DFT results

## Cu$_4$W$_3$MoO$_{16}$ (P1)
DFT (r2SCAN) results
hole effective mass at 17° from [01−1]: 4.2 mₑ
hole effective mass at 19° from [1−1−1]: 8.3 mₑ
hole effective mass at 25° from the normal to the bc plane: 22 mₑ

## CsBa2PaS5 (Immm)
r²SCAN+rVV10 results
hole effective mass along [010]: 0.64 mₑ
hole mass parallel to the c-axis: 7.8 mₑ
hole effective mass along a: 11 mₑ

## Na3Cd2SbO6 (C2/m)
DFT (r2SCAN) results
hole effective mass along a: 3.4 mₑ
hole effective mass along [010]: 3.9 mₑ
out-of-plane hole effective mass (⊥ ab): 12 mₑ

## Bi$_3$SCl$_7$ (P3m1)
r²SCAN+rVV10 results
m$_h$* (ab plane): 3.3 mₑ
hole mass parallel to the c-axis: 36 mₑ

## FeIn2Se4 (I-42m)
r²SCAN+rVV10 results
m$_h$* (ab plane): 4.0 mₑ
hole mass parallel to the c-axis: 9.3 mₑ

## Pb$_8$Zn(BO$_3$)$_6$ (R-3)
DFT (r2SCAN) results
m$_h$* (ab plane): 4.8 mₑ
hole mass parallel to the c-axis: 2.5 mₑ

## TlZn2KSb2 (P-3m1)
r²SCAN+rVV10 results
m$_h$* (ab plane): 0.79 mₑ
hole mass parallel to the c-axis: 0.23 mₑ

## LiMo$_2$SbO$_8$ (C2/c)
DFT (r2SCAN) results
effective hole mass along a direction tilted 3° from the c axis: 1.2 mₑ
hole effective mass along [010]: 8.8 mₑ
hole effective mass at 3° from the normal to the bc plane: 12 mₑ

## Gd$_2$H$_2$ICl$_3$ (P3m1)
r²SCAN+rVV10 results
m$_h$* (ab plane): 1.1 mₑ

## YInBr$_6$ (C2)
r²SCAN+rVV10 results
hole effective mass at 8° from [101]: 0.98 mₑ
hole effective mass at 7° from [10−1]: 4.2 mₑ
hole effective mass along [010]: 6.5 mₑ

## MgTi$_3$O$_6$ (R-3)
r²SCAN+U results
m$_h$* (ab plane): 17 mₑ
hole mass parallel to the c-axis: 8.5 mₑ

## K$_3$Bi$_2$ScSe$_6$ (C2/m)
r²SCAN+rVV10 results
hole effective mass along [010]: 0.44 mₑ
hole effective mass along a: 0.51 mₑ

## LiBa4Mo2N7 (P2/c)
DFT (r2SCAN) results
effective mass of holes normal to the (100) plane: 6.6 mₑ
hole effective mass along [010]: 7.8 mₑ
hole mass parallel to the c-axis: 15 mₑ

## RbKCuCl$_4$ (P2$_1$/m)
r²SCAN+rVV10 results
m* of holes at 16° from the normal to (001): 30 mₑ
hole band mass in a direction inclined at 16° to [100]: 44 mₑ

## Cu$_3$(P$_2$O$_7$)$_2$ (P-1)
DFT (r2SCAN) results
hole effective mass at 3° from [10−1]: 5.4 mₑ
hole effective mass at 8° from the normal to the ac plane: 27 mₑ

## Ag$_6$TeO$_6$ (silver orthotellurate) (R-3)
DFT (r2SCAN) results
m$_h$* (ab plane): 1.6 mₑ
hole mass parallel to the c-axis: 2.5 mₑ